| Crystal | Symmetry | System | Theory | Remark | Result |
|---|---|---|---|---|---|
| 4H-SiC | P63mc | Mg on Si's site next to Mg on Si's site, 4H polytype, charge -1, spin 3/2, on the hexagonal site of Si and the quasi-cubic site of Si, about C1 symmetry, nucleus: C with 3 Si at 1.82 to 1.84 Å and 1 Mg at 2.09 Å, 3.24 Å from the atom with the most spin | HSE06 | - | principal ¹³C hyperfine value (smallest in size) 4.71 MHz; principal ¹³C hyperfine value (middle in size) 5.83 MHz; principal ¹³C hyperfine value (largest in size) 16.3 MHz; core-polarization part of the isotropic ¹³C hyperfine coupling -4.58 MHz |
| a-In2O3 | - | In atom (bonded to 5 O; 3.44 Å from the defect) at interstitial H (charge +1; as a hydroxyl; nearest metals In at 2.4 Å, In at 2.6 Å, In at 2.7 Å, In at 2.9 Å and In at 3.0 Å) | r2SCAN | not checked against measurements; a learned potential made the glass; without the cell's charged background, about 0.2 eV higher per unit of positive charge; with the core hole its sign may differ | initial-state In 1s binding-energy shift (relative to its element's mean in the defect-free film) 0.18 eV; initial-state In 1s binding-energy shift (relative to the same atom without the defect) 0.08 eV |